| compound | space group | case | method | remark | DOS within ~0.2 eV of EF [states/eV per atom] | avg. Fermi velocity vF [10⁵ m/s] |
|---|---|---|---|---|---|---|
| Ge2 Ti1 W1 | Pmm2, no. 25 | -0.75% uniaxial strain parallel to [001] | WC | - | 0.421 | 5.712 |
| C2 Mo1 Si1 | R3m, no. 160 | - | optB88-vdW | - | 0.399 | 3.096 |
| CuZr | Cmcm | -3% biaxial strain in the (100) plane | MS2 | - | 1.086 | 2.473 |
| MnCo3 | Pm-3m | - | GGA-PBE | doubtful | 1.819 | 2.312 |